interstitial O in amorphous In-Ga-Zn oxide (In:Ga:Zn = 2:1:3), at a site where it rests at charge 0 as a peroxide ion, with O bonded to Ga at 1.91 Å, In at 2.38 Å, and O bonded to Zn at 2.01 Å, Zn at 2.02 Å, Zn at 2.15 Å | r2SCAN meta-GGA (remark: a learned potential made the glass; not checked against measurements, and a related check on crystals missed; a single hole may be bound too weakly; one site in one model; includes a lasting rearrangement of the glass) | U_eff: -0.27 eV
amorphous In-Ga-Zn oxide (In:Ga:Zn = 3:2:1), In atom (bonded to 6 O at 2.04 to 2.39 Å), defect-free, quenched sample 5 | r2SCAN with semicore states (remark: such values missed their lab check, which had only other elements; a learned potential made the glass) | C_Q(¹¹⁵In): -280 MHz
hydroxylated (101) face of α-cristobalite SiO₂ with 4.9 OH nm⁻² present as single silanols, band of the O-H stretch of hydrogen-bonded OH bonded to Hf and Si (one mode per cell) at the reacting site before the step O-HfI3* + H2S → O-HfI2(SH)* + HI (earlier: HfI4 binds at O-H and loses I as HI), cell area 1.6 nm² | r2SCAN+rVV10 (remark: such values missed their lab check in r2SCAN+rVV10) | harmonic frequency: 3491 1/cm | harmonic wavenumber after deuteration (H → D): 2543 1/cm
amorphous In-Ga-Zn oxide (In:Ga:Zn = 1:4:1), Zn atom (bonded to 4 O; 2.45 Å from the defect) at interstitial H (charge -1; as H on metal; nearest metals Ga at 1.6 Å, Zn at 2.4 Å, Ga at 2.8 Å, Zn at 2.9 Å and Ga at 3.0 Å) | r2SCAN meta-GGA (remark: not checked against measurements; a learned potential made the glass; usually not the lowest form at this charge; without the cell's charged background, about 0.2 eV higher per unit of positive charge; with the core hole its sign may differ) | Zn 1s binding energy shift in the initial-state approximation, relative to the Zn mean in the pristine film: 0.13 eV | initial-state Zn 1s core-level binding energy shift relative to the same atom in the defect-free structure: 0.06 eV